{"compound": "bare β-Si3N4 (0001) surface", "system": "C atom (bonded to 3 H and C; one of 4 alike) of intact adsorbed Zr(NEtMe)4, coverage 0.67 × 10¹⁴ cm⁻²", "method": "HSE06 ΔSCF on r²SCAN+rVV10 geometries", "remark": "its lab check passed, but had no case like this; the surface is metastable, as it has a lower form; partly dissociated, with a bond stretched by over 18%", "core-level C 1s binding energy (from the vacuum level of the adsorbate-free surface, calibrated to one measured line) [eV]": 290.46}
{"compound": "a-Al2O3 functionalized with OH at 7.2 groups/nm²", "system": "C atom (bonded to 3 H and C; one of 6 alike) of intact adsorbed Mo(NtBu)2(NMe2)2, coverage 0.45 × 10¹⁴ cm⁻²", "method": "r²SCAN ΔSCF on r²SCAN+rVV10 geometries", "remark": "its lab check passed, but had no case like this; one small patch, and a learned potential made the glass; the surface is metastable, as it has a lower form; at best metastable, as a reacted form is lower; a bond of the surface opens", "core-level C 1s binding energy (from the vacuum level of the adsorbate-free surface, calibrated to one measured line) [eV]": 290.22}
{"compound": "hydroxylated bixbyite Y2O3(111), with 3.1 bridging OH per nm²", "system": "C atom (in C2H6In; bonded to 3 H and In; C-In 2.17 Å) of the adsorbed product of the step O-H* + InMe3 → O-InMe2* + CH4, coverage 0.52 per nm²", "method": "HSE06 ΔSCF on r²SCAN+rVV10 geometries", "remark": "its lab check passed, but had no case like this; the product may have lower forms", "core-level C 1s binding energy (from the vacuum level of the adsorbate-free surface, calibrated to one measured line) [eV]": 287.72}
{"compound": "hydroxylated wurtzite ZnO(0001), with 5.6 bridging OH per nm²", "system": "C atom (bonded to H and 2 O, and to O of the surface) of intact adsorbed HCOOH, coverage 0.92 per nm²", "method": "PBEsol ΔSCF on r²SCAN+rVV10 geometries", "remark": "the slab has an unscreened polarization field; the slab's own field lowers the top's lines by roughly 0.2 eV against the substrate's; at best metastable, as a reacted form is lower; a bond of the surface opens", "core-level C 1s binding energy (from the vacuum level of the adsorbate-free surface, calibrated to one measured line) [eV]": 292.24}
{"compound": "fluorinated m-HfO2(001) with 7.6 bridging F/nm²", "system": "C atom (bonded to H, 2 C and Ru; one of 7 alike) of intact adsorbed Ru(EtCp)2, coverage 0.95 × 10¹⁴ cm⁻²", "method": "PBEsol ΔSCF on r²SCAN+rVV10 geometries", "remark": "its lab check passed, but had no case like this; one of several forms of this termination; the surface is metastable, as it has a lower form", "core-level C 1s binding energy (from the vacuum level of the adsorbate-free surface, calibrated to one measured line) [eV]": 290.00}
{"compound": "In2O3(111) (bixbyite, clean surface)", "system": "C atom (bonded to 3 H and N; C-N 1.44 Å) of intact adsorbed HfCp(NMe2)3, coverage 0.56 × 10¹⁴ cm⁻²", "method": "r²SCAN ΔSCF on r²SCAN+rVV10 geometries", "remark": "its lab check passed, but had no case like this; at best metastable, as a reacted form is lower", "core-level C 1s binding energy (from the vacuum level of the adsorbate-free surface, calibrated to one measured line) [eV]": 290.45}
{"compound": "bare diamond(100) with an (2×1) reconstruction of symmetric dimers", "system": "surface C atom (bonded to 3 C, and to O of the adsorbate; 0.1 Å above the adsorbate-free surface's top heavy atom) beside intact adsorbed MoO2Cl2, coverage 0.99 × 10¹⁴ cm⁻²", "method": "HSE06 ΔSCF on r²SCAN+rVV10 geometries", "remark": "its lab check passed, but had no case like this; partly dissociated, with a bond stretched by over 18%", "core-level C 1s binding energy (from the vacuum level of the adsorbate-free surface, calibrated to one measured line) [eV]": 292.26, "core-level C 1s binding-energy shift (relative to the substrate's own line) [eV]": 1.26}
{"compound": "hydroxylated α-cristobalite SiO2(101) (single silanols, 4.9 OH/nm²)", "system": "C atom (bonded to 2 H, N and C; one of 6 alike) of intact adsorbed Al(NEt2)3, coverage 0.61 × 10¹⁴ cm⁻²", "method": "r²SCAN ΔSCF on r²SCAN+rVV10 geometries", "remark": "its lab check passed, but had no case like this; at best metastable, as a reacted form is lower", "core-level C 1s binding energy (from the vacuum level of the adsorbate-free surface, calibrated to one measured line) [eV]": 290.76}